Within RPBE, the (010) PdPtCdPb surface [Cmcm] (slab: large) is found to have a SH adsorption energy using the revised PBE functional of Hammer, Hansen and Nørskov of -0.24 eV, a NH3 adsorption energy using the revised PBE functional of Hammer, Hansen and Nørskov of -0.09 eV and a difference in adsorption energies ΔΔE_ads(SH − NH3) at the RPBE level of -0.15 eV.